austenitic Ni$_2$FeGa; r2SCAN; magnetization M 0.94 Bohr magnetons per atom; vs lab value: Ni2FeGa (orthorhombic martensite): saturation moment per atom = 0.792 μB (5 K)
pyrochlore Cd$_2$Sb$_2$O$_7$; r2SCAN; magnetization M 0.00 Bohr magnetons per atom
KTlBr4 (Pnma); r2SCAN+rVV10; magnetization M 0.00 Bohr magnetons per atom
Ti2MoN4 (Pnma); r2SCAN; magnetization M 0.00 Bohr magnetons per atom
HfCr4C5 (P63/mmc); r2SCAN; magnetization M 0.00 Bohr magnetons per atom
ZnMo$_2$O$_7$ (R$\bar{3}$, rhombohedral); r2SCAN; magnetization M 0.00 Bohr magnetons per atom
Hg$_2$ZnSe$_2$Br$_2$ (C2, monoclinic); r2SCAN; magnetization M 0.00 Bohr magnetons per atom
AgZnBSe3 (I-4); r2SCAN+rVV10; magnetization M 0.00 Bohr magnetons per atom
Zn$_2$TiMoN$_4$ (P6$_3$/mmc, hexagonal); r2SCAN; magnetization M 0.00 Bohr magnetons per atom
Mo$_4$Fe$_4$GeSi$_3$ (Pmn2$_1$, orthorhombic); r2SCAN; magnetization M 0.00 Bohr magnetons per atom
Ti$_5$TaB$_9$ (Cmcm, orthorhombic); r2SCAN; magnetization M 0.00 Bohr magnetons per atom
Zn3CoO4 (P3m1); r2SCAN+U; magnetization M 0.00 Bohr magnetons per atom